DFT results

Ti$_{3}$VN$_{4}$ (Pm$\bar{3}$m, No. 221) was studied in r2SCAN, where its total magnetic moment per atom equals 0.00 Bohr magnetons per atom.
La2RuSn2 (C2/m) was studied in r2SCAN, where its total magnetic moment per atom equals 0.00 Bohr magnetons per atom.
RbFe$_{2}$Cl$_{6}$ (C2, No. 5) was studied in r2SCAN+U+rVV10, where its total magnetic moment per atom equals 0.00 Bohr magnetons per atom.
Within r2SCAN, VIr2Pt (Ama2) is found to have a total magnetic moment per atom of 0.00 Bohr magnetons per atom.
Within r2SCAN, Ta4VGe3 (I4/mcm) is found to have a total magnetic moment per atom of 0.00 Bohr magnetons per atom.
Ti$_{5}$Co$_{4}$Au (P4/mmm, No. 123) was studied in r2SCAN, where its total magnetic moment per atom equals 0.45 Bohr magnetons per atom.
RbPbMnBr$_{5}$ (C2/c, No. 15) was studied in r2SCAN+U+rVV10, where its total magnetic moment per atom equals 0.00 Bohr magnetons per atom.
Within r2SCAN, Fe2SbSe3 (Pm) is found to have a total magnetic moment per atom of 0.00 Bohr magnetons per atom.
Within r2SCAN, Ni$_{3}$PdPt$_{3}$ (R$\bar{3}$, No. 148) is found to have a total magnetic moment per atom of 0.59 Bohr magnetons per atom.
Within r2SCAN, MnRu$_{4}$Ge$_{3}$ (I4/mmm, No. 139) is found to have a total magnetic moment per atom of 0.00 Bohr magnetons per atom.
Within r2SCAN, FeNi2Ir (Pmmn) is found to have a total magnetic moment per atom of 1.34 Bohr magnetons per atom.
Within r2SCAN, MnPd$_{7}$Au$_{4}$ (P$\bar{1}$, No. 2) is found to have a total magnetic moment per atom of 0.00 Bohr magnetons per atom.
Mn$_{4}$As$_{6}$S$_{3}$ (R3m, No. 160) was studied in r2SCAN, where its total magnetic moment per atom equals 0.00 Bohr magnetons per atom.
Within r2SCAN+U, Mn2O3F (Imma) is found to have a total magnetic moment per atom of 1.17 Bohr magnetons per atom.
Within r2SCAN, NpFe4P12 (Im-3) is found to have a total magnetic moment per atom of 0.18 Bohr magnetons per atom. In the lab, it shows a saturation moment per atom of 0.0794 μB (filled skutterudite, single crystal, along [100], 5 K, easy axis, below 1 T).
Within r2SCAN, Cr$_{3}$Al (Fm$\bar{3}$m, No. 225) is found to have a total magnetic moment per atom of 0.75 Bohr magnetons per atom.
Within r2SCAN, Zr$_{2}$V$_{4}$Ga$_{3}$N$_{3}$ (C2/c, No. 15) is found to have a total magnetic moment per atom of 0.00 Bohr magnetons per atom.
Cs$_{4}$RbPu$_{3}$O$_{12}$ (I4/mmm, No. 139) was studied in r2SCAN+U, where its total magnetic moment per atom equals 0.15 Bohr magnetons per atom.
Within r2SCAN, TaMn$_{4}$Rh (F$\bar{4}$3m, No. 216) is found to have a total magnetic moment per atom of 0.00 Bohr magnetons per atom.
UTiI$_{6}$ (C2/m, No. 12) was studied in r2SCAN+U+rVV10, where its total magnetic moment per atom equals 0.50 Bohr magnetons per atom.
MnCaK$_{2}$Cl$_{6}$ (R$\bar{3}$, #148) was studied in r2SCAN+U+rVV10, where its total magnetic moment per atom equals 0.00 Bohr magnetons per atom.
Within r2SCAN, NbMnP (P$\bar{6}$2m, No. 189) is found to have a total magnetic moment per atom of 0.27 Bohr magnetons per atom.
CoMn4O8 (C2/m) was studied in r2SCAN+U, where its total magnetic moment per atom equals 1.15 Bohr magnetons per atom.
elpasolite Rb$_{2}$KFeF$_{6}$ was studied in r2SCAN+U, where its total magnetic moment per atom equals 0.50 Bohr magnetons per atom.
Within r2SCAN+U, Cu$_{5}$Mg$_{4}$Te$_{3}$O$_{18}$ (C2/c, No. 15) is found to have a total magnetic moment per atom of 0.00 Bohr magnetons per atom.
PbCoPaO$_{5}$ (C2/c, No. 15) was studied in r2SCAN+U, where its total magnetic moment per atom equals 0.00 Bohr magnetons per atom.
Within r2SCAN, HfMnZn$_{11}$ (C2/m, No. 12) is found to have a total magnetic moment per atom of 0.00 Bohr magnetons per atom.
Within r2SCAN, MnNi$_{4}$Zn$_{3}$ (R$\bar{3}$m, No. 166) is found to have a total magnetic moment per atom of 0.68 Bohr magnetons per atom.
Li$_{2}$NiRhO$_{4}$ (P2/m, No. 10) was studied in r2SCAN+U, where its total magnetic moment per atom equals 0.12 Bohr magnetons per atom.
Within r2SCAN, YV$_{6}$Sn$_{4}$Ge$_{2}$ (P6/mmm, No. 191) is found to have a total magnetic moment per atom of 0.08 Bohr magnetons per atom.
CaMn$_{3}$O$_{6}$ (P2$_{1}$/c, No. 14) was studied in r2SCAN+U, where its total magnetic moment per atom equals 0.00 Bohr magnetons per atom.
Ac$_{5}$Sn$_{2}$O$_{12}$ (C2/m, No. 12) was studied in r2SCAN, where its total magnetic moment per atom equals 0.05 Bohr magnetons per atom.